DFT results

Within r2SCAN+rVV10, TlPb2NpBr8 (space group P2/m) is found to have a hole mass (at 12° from [101]) of 5.5 m_e and a hole mass (at 13° from [10−1]) of 21 m_e.